KHgBrF2 (P21/m) by r2SCAN+rVV10 => mean net atomic charge of K from Bader analysis 0.87 e, mean net atomic charge of Hg from Bader analysis 1.08 e, mean net atomic charge of Br from Bader analysis -0.45 e, mean net atomic charge of F from Bader analysis -0.75 e
KLi2CeSb2 (P-3m1, #164) by r2SCAN+rVV10 => mean net atomic charge of K from Bader analysis 0.74 e, mean net atomic charge of Li from Bader analysis 0.85 e, mean net atomic charge of Ce from Bader analysis 1.54 e, mean net atomic charge of Sb from Bader analysis -2.00 e
Rh6CuZn5 (Immm, #71) by r²SCAN => mean net atomic charge of Rh from Bader analysis -0.43 e, mean net atomic charge of Cu from Bader analysis 0.22 e, mean net atomic charge of Zn from Bader analysis 0.47 e
LaAg2Cl5 (C2/c, #15) by r2SCAN+rVV10 => mean net atomic charge of Ag from Bader analysis 0.62 e, mean net atomic charge of La from Bader analysis 2.12 e, mean net atomic charge of Cl from Bader analysis -0.67 e
Mg8Ni2In3 (Cmmm) by r²SCAN => mean net atomic charge of Mg from Bader analysis 1.41 e, mean net atomic charge of Ni from Bader analysis -3.24 e, mean net atomic charge of In from Bader analysis -1.59 e
K2NaRhF6 (Fm-3m, #225) by r²SCAN => mean net atomic charge of K from Bader analysis 0.91 e, mean net atomic charge of Na from Bader analysis 0.90 e, mean net atomic charge of Rh from Bader analysis 1.65 e, mean net atomic charge of F from Bader analysis -0.73 e
MgTa2B6 (P6/mmm, #191) by r²SCAN => mean net atomic charge of Mg from Bader analysis 1.70 e, mean net atomic charge of Ta from Bader analysis 1.55 e, mean net atomic charge of B from Bader analysis -0.80 e
K2TlZn2F7 (I4/mmm) by r²SCAN => mean net atomic charge of K from Bader analysis 0.89 e, mean net atomic charge of Tl from Bader analysis 0.89 e, mean net atomic charge of Zn from Bader analysis 1.51 e, mean net atomic charge of F from Bader analysis -0.81 e
CaTi2S4 (P-1, #2) by r²SCAN => mean net atomic charge of Ca from Bader analysis 1.50 e, mean net atomic charge of Ti from Bader analysis 1.73 e, mean net atomic charge of S from Bader analysis -1.24 e
La5AgIn4 (P4/mmm, #123) by r²SCAN => mean net atomic charge of La from Bader analysis 1.19 e, mean net atomic charge of Ag from Bader analysis -1.19 e, mean net atomic charge of In from Bader analysis -1.19 e
La4Ru2Ag5 (P2/m) by r²SCAN => mean net atomic charge of La from Bader analysis 1.36 e, mean net atomic charge of Ru from Bader analysis -1.09 e, mean net atomic charge of Ag from Bader analysis -0.65 e
C30H26Co3O16 (P-1, #2) by r2SCAN+rVV10 => mean net atomic charge of Co from Bader analysis 1.44 e, mean net atomic charge of H from Bader analysis 0.29 e, mean net atomic charge of C from Bader analysis 0.27 e, mean net atomic charge of O from Bader analysis -1.24 e
Ho5Re2O12 (C2/m, #12) by r²SCAN => mean net atomic charge of Ho from Bader analysis 2.21 e, mean net atomic charge of Re from Bader analysis 2.29 e, mean net atomic charge of O from Bader analysis -1.30 e
C6H8O4Zn (P-1) by r2SCAN+rVV10 => mean net atomic charge of Zn from Bader analysis 1.40 e, mean net atomic charge of H from Bader analysis 0.03 e, mean net atomic charge of C from Bader analysis 0.57 e, mean net atomic charge of O from Bader analysis -1.27 e
CuZn3O(PO4)2 (C2/m) by r²SCAN => mean net atomic charge of Cu from Bader analysis 1.32 e, mean net atomic charge of Zn from Bader analysis 1.39 e, mean net atomic charge of P from Bader analysis 3.88 e, mean net atomic charge of O from Bader analysis -1.47 e
K2NpMoO6 (I4/mmm) by r2SCAN+U => mean net atomic charge of K from Bader analysis 0.85 e, mean net atomic charge of Np from Bader analysis 2.81 e, mean net atomic charge of Mo from Bader analysis 2.43 e, mean net atomic charge of O from Bader analysis -1.16 e
SrPd12 (I4/mmm, #139) by r²SCAN => mean net atomic charge of Sr from Bader analysis 1.44 e, mean net atomic charge of Pd from Bader analysis -0.12 e
Tl3MnBr6 (P-1, #2) by r2SCAN+U+rVV10 => mean net atomic charge of Tl from Bader analysis 0.77 e, mean net atomic charge of Mn from Bader analysis 1.35 e, mean net atomic charge of Br from Bader analysis -0.61 e
C12H18Mn3N4O18 (P-1) by r2SCAN+U+rVV10 => mean net atomic charge of N from Bader analysis -1.33 e, mean net atomic charge of H from Bader analysis 0.58 e, mean net atomic charge of Mn from Bader analysis 1.60 e, mean net atomic charge of C from Bader analysis 1.09 e, mean net atomic charge of O from Bader analysis -1.28 e
PuVF6 (C2/m, #12) by r2SCAN+U => mean net atomic charge of Pu from Bader analysis 2.39 e, mean net atomic charge of V from Bader analysis 2.15 e, mean net atomic charge of F from Bader analysis -0.76 e
C8H32N4O16P4 (P-1, #2) by r2SCAN+rVV10 => mean net atomic charge of C from Bader analysis 0.29 e, mean net atomic charge of H from Bader analysis 0.33 e, mean net atomic charge of P from Bader analysis 3.85 e, mean net atomic charge of O from Bader analysis -1.49 e, mean net atomic charge of N from Bader analysis -1.15 e
Ta3Co5B2 (P4/mbm, #127) by r²SCAN => mean net atomic charge of Ta from Bader analysis 1.23 e, mean net atomic charge of Co from Bader analysis -0.48 e, mean net atomic charge of B from Bader analysis -0.65 e
Ca3CuGa3Ge2 (P-62m) by r²SCAN => mean net atomic charge of Ca from Bader analysis 1.34 e, mean net atomic charge of Cu from Bader analysis -0.63 e, mean net atomic charge of Ga from Bader analysis -0.24 e, mean net atomic charge of Ge from Bader analysis -1.33 e
VPd4Au (Pmmm, #47) by r²SCAN => mean net atomic charge of V from Bader analysis 1.19 e, mean net atomic charge of Pd from Bader analysis -0.26 e, mean net atomic charge of Au from Bader analysis -0.15 e